When H3PO4-assisted hydrolysis of the Si–O bond in the SiO2 cluster model Si(OH)3-OSiH3 in aqueous solution (associative pathway, 3 additional explicit waters, etchant concentration 1 mol/L) is calculated with ωB97M-V/SMD//B3LYP-D4 (remark: this method missed its lab check), the gas-phase electronic part of the Gibbs energy barrier at 25 °C is -58.2 kJ/mol, the continuum solvation part of the Gibbs energy barrier at 25 °C is 62.4 kJ/mol, the zero-point part of the Gibbs energy barrier at 25 °C is 17.0 kJ/mol, the thermal enthalpy part of the Gibbs energy barrier at 25 °C is -6.3 kJ/mol and the entropic (-TΔS) part of the Gibbs energy barrier at 25 °C is 69.6 kJ/mol.